When the reaction Ir(Me-amd)(CO)2* → Ir(Me-amd)(CO)* + CO* on Ir(111) precovered with 11.2 Al per nm² (1.61 nm² cell, Me-amd: N,N'-dimethylacetamidinate) is calculated with rev-vdW-DF2 (remark: the barrier may be far too high, as the path may not begin at the reactant's lowest pose; the surface itself rearranges; the search may have missed a lower arrangement of the layer), the transition-state Ir–C bond length for the bond being broken is 2.85 angstrom, the ν_imag of the transition state (magnitude, slab frozen) is 73 cm^-1, the transition-state net Bader charge of the adsorbate is -3.02 e and the ΔZPE‡ (forward) is -0.05 eV.